DFT results

Pb3Al on an Al2O3 substrate | DFT (r2SCAN) (remark: a learned potential made the glass; this method failed a lab check: effective work function on HfO₂) | effective work function 3.97 eV
Ca3Pt on a ZrO2 substrate | DFT (r2SCAN) (remark: a learned potential made the glass; this method failed a lab check: effective work function on HfO₂) | effective work function 3.51 eV